Q: What does PET-MAD-S 1.6 (machine-learned potential) give for HfPd2Si (P63/mmc)?
A: The bulk modulus K is 174 GPa.